HSE06+BSE run on YbKBr3 (Pm-3m), +1.5% biaxial strain in the (111) plane finished: refractive index n at 589 nm with electron-hole interaction = 1.875
HSE06+BSE run on BaAl2O4 (P6322), +1.2% biaxial strain in the (0001) plane finished: refractive index n at 589 nm with electron-hole interaction = 1.788; vs experimental value: unstrained BaAl2O4 (P63): refractive index 1.683 (at 589 nm)
HSE06+BSE run on Ga2Si2O7 (C2/m) finished: refractive index n at 589 nm with electron-hole interaction = 1.859
HSE06+BSE run on LuHI2 (P63/mmc) finished: refractive index n at 589 nm with electron-hole interaction = 2.592
HSE06+BSE run on TiHfCd2O6 (R3), -1.5% uniaxial strain along [0001] finished: refractive index n at 589 nm with electron-hole interaction = 2.301
HSE06+BSE run on SnO2 (Fd-3m) finished: refractive index n at 589 nm with electron-hole interaction = 1.925; vs experimental value: SnO2 (P42/mnm): refractive index 2 (mean index)
HSE06+BSE run on YLaO3 (Imma) finished: refractive index n at 589 nm with electron-hole interaction = 2.132
HSE06+BSE run on Zn3BeSe4 (P-43m), -3% uniaxial strain along [001] finished: refractive index n at 589 nm with electron-hole interaction = 2.839
HSE06+BSE run on Yb2O2S (P-3m1), at 3 GPa finished: refractive index n at 589 nm with electron-hole interaction = 2.328
HSE06+BSE run on LuY3La2O9 (P3m1), +0.8% biaxial strain in the (10-10) plane finished: refractive index n at 589 nm with electron-hole interaction = 2.143
HSE06+BSE run on thortveitite-type In2Ge2O7 (C2/m) finished: refractive index n at 589 nm with electron-hole interaction = 1.963
HSE06+BSE run on BaSiO3 (R-3m) finished: refractive index n at 589 nm with electron-hole interaction = 1.974; vs experimental value: BaSiO3 (P212121): refractive index 1.67